Calculated properties

We ran RPBE on IrNi2(131) surface in Cmcm, #63 (remark: on (131), C next to Ir, H to Ir and Ni) and found that its energy of CH4's fragments side by side in RPBE is 0.32 eV.
We ran RPBE on the (10-10) surface of AcMg6Zn4 in P-6m2 (remark: on the Ac side of (10−10), C next to Ac, H to Ac and Mg) and found that its energy of CH4's fragments side by side in RPBE is 0.25 eV.
We ran RPBE on the (10-14) surface of Sc2Rh3Ga in P-3m1 (remark: on (10−14), next to Rh and Sc) and found that its energy of CH4's fragments side by side in RPBE is -0.13 eV.